Calculated properties

Crystal	Symmetry	Functional	Minimum optical phonon frequency ω_min at the Γ point (imaginary modes negative) [cm-1]
Mg2Be2ZnTe5	R3m, No. 160	PET-MAD-S 1.6 (machine-learned potential)	-59.06
CsRb2MnO4	I-42m	PET-OMat-S (machine-learned potential)	-42.76